Ti5Cu [P4/mmm]; DFT (LDA); ΔE_f: 0.0 eV/atom
NbPt [#123]; r2SCAN-L; ΔE_f: -0.6 eV/atom